Computed values

YSe3O9 (space group No. 9) | r²SCAN shifted to the HSE06 gap | refractive index at long wavelengths: 1.83 | electronic permittivity: 3.34 | refractive index at 589 nm: 2.27 | birefringence at long wavelengths: 0.283 | birefringence at 589 nm: 0.937 | onset of direct absorption at 1 per μm: 2.11 eV
BaMnP2O7 (space group No. 14) | r²SCAN+U | elastic constant (C46): 7.9 GPa
Sc4Ru2CuZn (space group No. 166) | r²SCAN | bulk modulus: 121 GPa
C14H14CdN4O4 (space group No. 45) | r²SCAN+rVV10 shifted to the HSE06 gap | onset of direct absorption at 1 per μm: 3.92 eV | computed onset above band gap: 0.01 eV | onset of direct absorption at 10 per μm: 3.93 eV | direct absorption at 589 nm: 0.00 per μm | efficiency of an ideal solar cell 0.5 μm thick by direct absorption: 0.1 %
Y5Sb3S (space group No. 193) | r²SCAN+rVV10 | elastic constant (C11): 165 GPa | elastic constant (C12): 52.7 GPa | elastic constant (C13): 41.2 GPa | elastic constant (C33): 121 GPa | elastic constant (C44): 44.6 GPa
C16H11CdIN2O (space group No. 2) | r²SCAN+rVV10 | mean Bader basin volume (N): 13.1 Å³ | mean Bader basin volume (H): 6.7 Å³ | mean Bader basin volume (Cd): 17.7 Å³ | mean Bader basin volume (C): 10.3 Å³ | mean Bader basin volume (O): 15.3 Å³ | mean Bader basin volume (I): 55.0 Å³
Ni6In2C (space group P4/mmm) | r²SCAN | volume: 11.9 Å³ per atom
Zr3TiC2Sb2 (space group P3m1) | r²SCAN | mean Bader basin volume (Zr): 13.8 Å³ | mean Bader basin volume (Ti): 10.0 Å³ | mean Bader basin volume (C): 15.2 Å³ | mean Bader basin volume (Sb): 28.2 Å³
C10H8N2O2S2Sn (space group No. 2) | r²SCAN+rVV10 | distance to the next valence band: 0.09 eV
Mg3ZrRh2 (space group No. 38) | r²SCAN | volume: 18.0 Å³ per atom
Mg5TiZn6 (space group No. 65) | r²SCAN | permittivity at 633 nm (ε1): -12 | permittivity at 633 nm (ε2): 30
KY(CN2)2 (space group Pbcn) | r²SCAN | field gradient Vzz (K): 1.96 ×10²¹ V/m² | field gradient's asymmetry (K): 0.91 | quadrupole coupling size (K): 2.86 MHz | highest NQR line (K): 1.62 MHz | field gradient Vzz (Y): 2.53 ×10²¹ V/m² | field gradient's asymmetry (Y): 0.20
C2H5NaO6P2Zn (space group No. 14) | r²SCAN+rVV10 shifted to the HSE06 gap | refractive index at 589 nm (along b): 1.60 | refractive index at 589 nm (at 8° from c): 1.60 | refractive index at 589 nm (nearly perpendicular to the bc plane): 1.62
La2NiAs2 (space group No. 194) | HSE06 | computed band gap: 0.00 eV
SrY2Pt9 (space group R-3m) | r²SCAN | states at the Fermi level: 0.72 per eV per atom
Ti3NbSn2 (space group No. 164) | r²SCAN | states at Fermi level with spin-orbit coupling: 0.54 per eV per atom
Hf2Pd2Ga3 (space group C2/m) | r²SCAN | colour CIELAB (L*): 80 | colour CIELAB (a*): -2 | colour CIELAB (b*): 3 | colour CIELAB (C*): 3
ScCu4Ag (space group No. 216) | r²SCAN | reflectance (450 nm): 52 % | reflectance (550 nm): 57 % | reflectance (633 nm): 62 % | reflectance (650 nm): 61 %
Sr2Pb3O8 (space group C2/m) | r²SCAN | volume: 16.4 Å³ per atom
MgIrCuZn (space group F-43m) | r²SCAN | interband ε2 (3 eV): 7.9 | interband ε2 (5 eV): 5.9
Hf3CS3 (space group P21/m) | r²SCAN | bulk modulus: 98 GPa
AuN2Te (space group No. 2) | r²SCAN+rVV10 | elastic constant (C44): 3.5 GPa | elastic constant (C55): 3.6 GPa | elastic constant (C66): 3.4 GPa | elastic constant (C14): -0.5 GPa | elastic constant (C15): -0.1 GPa | elastic constant (C16): -0.5 GPa
Ga2SbS4 (space group No. 126) | r²SCAN | bulk modulus: 26 GPa
Tl6MnTaS8 (space group No. 215) | r²SCAN+rVV10 | energy above hull: 46 meV/atom | cohesive energy: 3.78 eV/atom | density: 6.59 g/cm³ | formation energy with spin-orbit coupling: -0.562 eV/atom